Computed values

Ga2NiY [Cmcm] by r2SCAN, for the best-conducting or the mean polarisation -> energy of the lowest-lying plasmon mode for the most conducting or the mean polarization 13.94 eV
SnCu5 [R32], wavelength: 633, thickness: 10 by PBE, for the best-conducting or the mean polarisation -> energy of the lowest-lying plasmon mode for the most conducting or the mean polarization 13.34 eV